Computed values

## initially bare Si(100), with buckled dimers (p(2×2)), after adsorbing 5.1 HCl per nm², removal of one surface atom as SiCl2(g), 1.18 nm² cell
HSE06//r²SCAN+rVV10 results
remark: not checked against measurements; a rebuilt layer, which a real surface needn't reach; an upper bound
removal energy (at the easiest site found, with any ligands taken from the surface): 3.08 eV